| Compound | Symmetry | Case | Theory | Remark | Result | experimental value |
|---|---|---|---|---|---|---|
| Hf0.5Zr0.5O2 (Pca2₁) doped with Ge at 6.25% of the cation sublattice | - | (001) film at -1% biaxial strain, one quasi-random Hf15Zr15Ge2O64 cell, uniform polarization reversal through the tetragonal structure | LDA | not checked against measurements | switching barrier 36.8 meV per formula unit; energy of the reversed state relative to the start, with the dopants left in place 9.5 meV per formula unit; spontaneous polarization (half the charge switched along c) 52.4 μC/cm² | - |
| neutral Fe atom interacting with a neutral As atom in vacuum | - | lowest electronic state found, spin-unrestricted | scalar-relativistic ωB97M-V | unlike r2SCAN's | net number of unpaired spins (1.8 Å apart) 1; net number of unpaired spins (2 Å apart) 1 | - |
| individual Cu adatom on Rh(111) at +1.5% (tensile) in-plane biaxial strain | - | - | GGA-PBEsol | not checked against measurements | hopping diffusion barrier in the easiest direction 0.124 eV | - |
| the gas-phase reaction W(C6H6)2 → W(C6H6) + C6H6 | - | - | ωB97M-V//PBE0-D3(BJ) in PySCF | not checked against measurements; a ground state's spin is unsure | reaction enthalpy at 298 K 376.6 kJ/mol | - |
| Cu (111), bare | - | reaction MoO2Cl2 → MoO2Cl* + Cl* at a full inhibitor layer of ethanol (bound by EtOH → C2H5O* + ½ H2; 4.7 per nm²), 1.48 nm² cell | r2SCAN+rVV10 | not checked against measurements | transition-state energy (relative to the separated reactants) -1.89 eV; activation barrier (from the adsorbed state) 0.14 eV; shift of the transition-state energy by the inhibitor (inhibited less uninhibited surface, each at its best site) -0.53 eV; reaction energy (from the separated reactants to the adsorbed products) -2.20 eV | - |
| Si2Ti | #70 | (113)-oriented surface, outer planes as cut: Si/Si/Si/Ti at depths of 0.0/0.2/0.8/1.0 Å, axes: 4.8 × 8.3 × 8.5 Å | rev-vdW-DF2 | not checked against measurements | work function 4.8 eV | Si2Ti (Fddd): work function 3.95 eV |
| amorphous In-Ga-Zn-O (In:Ga:Zn = 3:1:2) | - | In atom (bonded to 6 O; 2.29 Å from the defect) at an O vacancy (charge +2; the missing O was bonded to 2 In and 1 Zn; nearest metals Zn at 2.0 Å, In at 2.3 Å, In at 2.6 Å, Ga at 3.2 Å and Zn at 3.3 Å) | HSE06 on r2SCAN geometries | such values missed their lab check, which had only other elements; a learned potential made the glass; the sign means little, as η is near 1 | quadrupole coupling C_Q of ¹¹⁵In 178 MHz | - |
| interstitial Li in amorphous Al3O3N | - | charge +1, Fermi level at mid-gap, mean over cells' lowest sites | r2SCAN+rVV10 on r2SCAN geometries | not checked against measurements; a learned potential made the glass | solution energy (against bulk Li) -1.81 eV; solution energy (against a free Li atom) -3.43 eV | - |
| bare Mo(110) | - | reaction MoO2Cl2 → MoOCl2* + O* at a full inhibitor layer of 1-hexyne (bound by BuCCH → C6H9* + ½ H2; 5.9 per nm²), less one molecule per cell,, 1.54 nm² cell | rev-vdW-DF2//r2SCAN+rVV10 | not checked against measurements; from a constrained structure, not a true saddle; other bonds change too; the top may be a constrained point on the way into the layer | transition-state energy (relative to the separated reactants) -0.20 eV; shift of the transition-state energy by the inhibitor (inhibited less uninhibited surface, each at its best site) 4.44 eV | - |
| zinc-blende BN | - | O incorporated on the N sublattice (O_N), in its lowest form at each charge | DD-r2SCAN | not checked against measurements | isotropic principal value of the elastic dipole (positive if it expands the crystal) (charge +1, Fermi level at the valence band top) 0.9 eV | - |
| InGaZnO4 | P2/m | Ga on Zn's site next to a vacancy of Zn, Ga and Zn ordered in rows, charge -1, atom: Ga with 5 O at 1.88 to 2.03 Å, part of the defect | HSE06 ΔSCF on r2SCAN geometries | such values missed their lab check, which had only other elements | core-level Ga 2p binding-energy shift (relative to the perfect crystal) -0.24 eV | - |
| rutile O2Ti | - | In incorporated on the Ti sublattice (In_Ti) | r2SCAN with HSE06 band edges | a further charge may be stable; this method missed its lab check | highest stable charge 0.00 e; lowest stable charge -1 e | - |
| dissociation of adsorbed Si2H6 into 2 adsorbed SiH3 on Ru(0001) at an O precoverage of 5.9 nm⁻² | - | 1.02 nm² cell | RPBE//rev-vdW-DF2 | - | reverse activation barrier from the separately adsorbed products 0.67 eV; energy of the transition state relative to the gas-phase reactant -2.00 eV | - |
| C adatom overlayer on W(110) | - | 1.14 nm² cell | RPBE//rev-vdW-DF2 | - | mean formation energy per adsorbate (0.9 per nm², against CH4(g) and H2(g)) 1.11 eV; mean formation energy per adsorbate (3.5 per nm², against CH4(g) and H2(g)) 1.07 eV | - |
| Co(acac)2 adsorbed on Al/Co-terminated CoAl(110) | - | acac: acetylacetonate | detailed balance with unit sticking on optB88-vdW//rev-vdW-DF2 | the same calculation in rev-vdW-DF2 missed its lab check on binding energies | log10 of the desorption rate constant in s⁻¹ (200 °C) -5.3; log10 of the desorption rate constant in s⁻¹ (300 °C) -0.5; log10 of the desorption rate constant in s⁻¹ (400 °C) 2.8 | - |
| Pca2₁ HfO2 with 3.12% Ca on cation sites, compensated by vacancies on 1.56% of O sites | - | (111) film at +1% biaxial strain, one quasi-random Hf31CaO63 cell, uniform polarization reversal through the tetragonal structure | LDA | the same calculation in r2SCAN+rVV10 missed its lab check; the tetragonal structure is no minimum here, so the path may pass by others; real films switch at far lower fields | intrinsic coercive field from the path's steepest slope (forward) 13.7 MV/cm; intrinsic coercive field from the path's steepest slope (backward) 11.6 MV/cm | - |